Calculated properties

Compound, System, Method, Remark, Result
clean monoclinic HfO₂(-111) slab, "C atom (bonded to 3 H and N; C-N 1.46 Å) of intact adsorbed Hf(NMe2)4, coverage 0.76 per nm²", HSE06 ΔSCF on r2SCAN+rVV10 geometries, not checked against measurements, "carbon 1s core-electron binding-energy shift relative to C bonded to 3 H and N in gaseous Hf(NMe2)4, averaged over 8 such atoms -0.05 eV"
α-quartz SiO2(10-10) with 7.6 vicinal silanols per nm², "C atom (in C3H9Si; bonded to 3 H and Si; one of 3 alike) of the adsorbed product of the step O-H* + SiMe3(NMe2) → O-SiMe3* + HNMe2, coverage 0.76 per nm²", HSE06 ΔSCF on r2SCAN+rVV10 geometries, not checked against measurements; the product may have lower forms, E_B(C 1s) − E_B(C 1s of C bonded to 3 H and one Si in SiMe3(NMe2) gas) -0.16 eV